Simulation summary

| Formula | Symmetry | Case | Method | Remark | Result |
|---|---|---|---|---|---|
| Mg8Pt2Ni | C2/m | (110) surface, 12.8 Å film | SOGGA | - | vacuum work function 3.60 eV |
| tetragonal Hg2SiTe4(101) slab | I-42m | 5.6 Å thick film | r²SCAN+rVV10+SOC | - | E_vac − E_VBM 5.45 eV |
| monoclinic HgZnSSe | Cc | - | Stillinger-Weber (force field) | - | cell volume per atom 23.9 A^3/atom |
| monoclinic Sn3Si13 | Cm | - | HISS | - | theoretical maximum gap around the Fermi energy 0.658 eV; theoretical highest occupied to lowest unoccupied eigenvalue gap 0.658 eV |
| LaAu5 | P6/mmm | - | HSE06 hybrid DFT | - | electronic density of states near the Fermi level (within about 0.4 eV) 0.434 states/eV per atom |
| orthorhombic Zn3MgSi2O8 | Imm2 | neutral Si_Zn defect (4-fold site), 28-atom supercell, referenced to the pure elements | MACE-MPA-0+D3(BJ) (machine-learned potential) | - | defect formation energy 1.29 eV |
| monoclinic Al4NiPt4Ru3 | Cm | neutral Pt_Al defect (next to 4 Pt and 3 Ru), supercell size: 36 atoms | r2SCAN meta-GGA | - | electronic density of states near the Fermi level (within about 0.4 eV) 0.662 states/eV per atom |
| tetragonal Al12Nb5Ti6Ta | I4mm | - | BEEF-vdW | doubtful: it includes the strain energy of another functional's geometry | E_form -0.36 eV per atom |
| monoclinic In6N5As | Cm | neutral V_N defect (site 3 of 3), 36-atom supercell, referenced to the pure elements | SevenNet-l3i5 (machine-learned potential) | - | defect formation energy 0.82 eV |
| rhombohedral Y3Se2 | R-3c | - | DFT (PBEsol) | - | electronic density of states near the Fermi level (within about 0.2 eV) 0.835 states/eV per atom; Hill-averaged shear modulus G_H 20.06 GPa; VRH-averaged elastic modulus E 55.02 GPa; single-crystal elastic constant C11 101.6 GPa; single-crystal elastic constant C12 52.59 GPa; single-crystal elastic constant C13 56.57 GPa |
| Ir8Rh | I4/mmm | - | optB88-vdW | - | electronic density of states near the Fermi level (within about 0.2 eV) 0.939 states/eV per atom |
| hexagonal PtRu5(11-20) slab | P-6m2 | 6.8 Å thick film | DFT (PBEsol) | - | vacuum work function 4.73 eV |
| Mn5Si3-type Zr5Si3 | - | Ru_Zr defect (8-fold site), 10% Ru doping | DFT (PBEsol) | - | electronic density of states near the Fermi level (within about 0.4 eV) 0.576 states/eV per atom |
| monoclinic AuYSrSe3 | P21/m | - | r2SCAN meta-GGA | - | hole effective mass (harmonic mean over directions) 0.466 m_0 |
| cubic Cr2Mo | Fd-3m | Co_Cr defect, 1 in every 16 substituted | r²SCAN-L | - | ΔE_sub -0.15 eV |
| In4Se3S | - | Ga substituting for In (site 1 of 4) in a sheet, 6.25% Ga | r²SCAN+D4 | - | E_vac − E_VBM 6.31 eV |
| rhombohedral Co3Hf2Sc2(0001) slab | R-3m | 14.0 Å thick film | r2SCAN meta-GGA | - | vacuum work function 2.94 eV |
| monoclinic TaScS4 | P2/m | nanosheet, 2-layer stack | sX-LDA | - | theoretical min. direct gap 0.351 eV |
| pyroxene-type GaBiO3(001) slab | - | 14.9 Å thick film | HSE06 hybrid DFT | - | EA 2.42 eV |
| orthorhombic SnCaRb2 | Cmcm | - | DFT (PBEsol) | - | E_form -0.09 eV per atom |
| Pu2Ir3Rh3B4 | P6/mmm | neutral Ir-on-Rh antisite, 24-atom cell, from the pure elements | HSE06 hybrid DFT | doubtful: it includes the strain energy of another functional's geometry | defect formation energy -0.23 eV |
| orthorhombic GaZnMg6 | Fmmm | In_Mg defect (next to 2 Ga, 8 Mg and 2 Zn), 1 in every 24 substituted | DFT (PBEsol) | doubtful: it relaxed to a cell whose proportions differ from the given one's by over 8% | ΔE_sub -0.11 eV |
| tetragonal RhWNb6 | I4/mmm | neutral V_Nb defect (8-fold site), 32-atom supercell, referenced to the pure elements | PET-OMat-S (machine-learned potential) | - | defect formation energy 2.90 eV |
| tetragonal Co2RhIr | I-4m2 | - | PET-OMat-S (machine-learned potential) | - | Hill-averaged shear modulus G_H 127.4 GPa; VRH-averaged elastic modulus E 292.8 GPa; single-crystal elastic constant C11 244.1 GPa; single-crystal elastic constant C12 93.57 GPa; single-crystal elastic constant C13 77.75 GPa; single-crystal elastic constant C33 267.2 GPa |